DFT results

DFT-PBE run on Y₅Si₃Ge in P6₃/mcm finished: ρ_calc = 4.736 g cm⁻³, average distance from each atom to its closest neighbor = 2.952 Å, unit cell dimension a = 8.760 Å, c-axis length = 6.346 Å, mean Ge-site bond distance (CN = 6) = 2.810 Å
DFT-PBE run on Sc₆YN₇ in R-3m finished: ρ_calc = 4.539 g cm⁻³, average distance from each atom to its closest neighbor = 2.278 Å, unit cell dimension a = 3.232 Å, c-axis length = 55.41 Å, mean Y-site bond distance (CN = 6) = 2.371 Å
DFT-PBEsol run on ZrN in P-6m2 finished: ρ_calc = 7.230 g cm⁻³, average distance from each atom to its closest neighbor = 2.304 Å, unit cell dimension a = 3.106 Å, c-axis length = 2.893 Å, min. NN distance for Zr = 2.304 Å [expt.: ZrN (fcc, Fm-3m): density = 7.09 g/cm³]
DFT-r2SCAN run on Au₉In₂Sn in P-3m1 finished: ρ_calc = 15.75 g cm⁻³, average distance from each atom to its closest neighbor = 2.945 Å, unit cell dimension a = 5.974 Å, c-axis length = 7.238 Å, mean Au-site bond distance (CN = 12) = 2.976 Å
DFT-r2SCAN run on ordered Ta₀.₇₅Nb₀.₂₅N in C2/c finished: ρ_calc = 13.48 g cm⁻³, average distance from each atom to its closest neighbor = 2.204 Å, unit cell dimension a = 5.916 Å, unit cell dimension b = 10.24 Å, c-axis length = 6.355 Å, lattice parameter β (conventional cell) = 117.7 degrees
DFT-PBEsol run on VRuO₃ in R32 finished: ρ_calc = 6.864 g cm⁻³, average distance from each atom to its closest neighbor = 1.964 Å, unit cell dimension a = 4.654 Å, c-axis length = 15.48 Å, mean Ru-site bond distance (CN = 6) = 2.037 Å
rev-vdW-DF2 run on ordered Sn₁.₅Ge₀.₅C in P3m1 finished: ρ_calc = 6.245 g cm⁻³, average distance from each atom to its closest neighbor = 2.278 Å, unit cell dimension a = 3.792 Å, c-axis length = 19.34 Å, average distance from the Sn site to its first coordination shell = 2.268 Å
DFT-r2SCAN run on InS in P63mc finished: ρ_calc = 4.415 g cm⁻³, average distance from each atom to its closest neighbor = 2.639 Å, unit cell dimension a = 3.940 Å, c-axis length = 8.219 Å, min. NN distance for In = 2.639 Å [expt.: InS (orthorhombic, Pnnm): density = 5.2 g/cm³ (298 K)]
DFT-PBE run on α-titanium, P = 2 GPa finished: ρ_calc = 4.646 g cm⁻³, average distance from each atom to its closest neighbor = 2.863 Å, min. NN distance for Ti = 2.863 Å [expt.: Ti (α, hcp, P63/mmc) at ambient pressure: density = 4.51 g/cm³ (293 K)]
rev-vdW-DF2 run on ZrSnS₃Se in P3m1 finished: ρ_calc = 4.569 g cm⁻³, average distance from each atom to its closest neighbor = 2.602 Å, unit cell dimension a = 3.699 Å, c-axis length = 11.81 Å, mean Zr-site bond distance (CN = 6) = 2.629 Å
DFT-PBEsol run on palladium monogermanide in P6₃/mmc finished: ρ_calc = 7.527 g cm⁻³, average distance from each atom to its closest neighbor = 2.453 Å, unit cell dimension a = 4.312 Å, c-axis length = 4.907 Å, mean Pd-site bond distance (CN = 4) = 2.471 Å
DFT-PBEsol run on B2 HfRu, -3% (110) biaxial strain finished: ρ_calc = 14.55 g cm⁻³, average distance from each atom to its closest neighbor = 2.696 Å, shortest Ru–neighbor distance in the first coordination shell = 2.696 Å, longest center-to-vertex distance in the Ru coordination polyhedron = 2.800 Å, lattice strain perpendicular to the (110) planes = 2.559 %
DFT-r2SCAN run on palladium monosulfide in P6₃/mmc finished: ρ_calc = 7.074 g cm⁻³, average distance from each atom to its closest neighbor = 2.533 Å, unit cell dimension a = 3.604 Å, c-axis length = 5.778 Å, mean S-site bond distance (CN = 6) = 2.533 Å [expt.: PdS (P42/m): density = 6.6 g/cm³ (298 K)]
DFT-PBEsol run on ordered Mg₀.₂₅Cd₀.₇₅O in P3m1 finished: ρ_calc = 5.858 g cm⁻³, average distance from each atom to its closest neighbor = 2.104 Å, unit cell dimension a = 3.499 Å, c-axis length = 11.38 Å, mean Cd-site bond distance (CN = 4) = 2.173 Å
DFT-PBE run on ordered Ga₀.₆Al₀.₄Sb in R3m finished: ρ_calc = 4.816 g cm⁻³, average distance from each atom to its closest neighbor = 2.691 Å, unit cell dimension a = 4.401 Å, c-axis length = 53.77 Å, mean Sb-site bond distance (CN = 4) = 2.693 Å
DFT-PBEsol run on Al₈BGe₅ in R-3m finished: ρ_calc = 3.464 g cm⁻³, average distance from each atom to its closest neighbor = 2.453 Å, unit cell dimension a = 3.939 Å, c-axis length = 63.11 Å, average distance from the Ge site to its first coordination shell = 2.513 Å